Simulation summary

compound; space group; case; theory; remark; result
interstitial metal atom, Ag, in a-SiN:H with hydrogen concentration of 20 at.%; -; charge 0, mean over cells; r2SCAN; "the glass is a bond-switching model; charge or spin leaves the guest in some cells"; "Bader net charge q_B of Ag at the top of the migration barrier 0.53 e; N↑ − N↓ at the saddle point of migration 1 μ_B; nearest-neighbor distance of Ag at the transition state of migration 2.02 Å; E_strain(TS) of the amorphous host, migration 2.83 eV"
titanium monosilicide; No. 62; Ag(Si) center; r2SCAN; -; "partial charge on silver from Bader analysis -1.30 e; atomic magnetic moment of silver 0 μ_B; relaxation volume ΔV_rel 8.1 Å3; shortest Ag-Si interatomic distance 2.42 Å; shortest Ag-Ti interatomic distance 2.66 Å"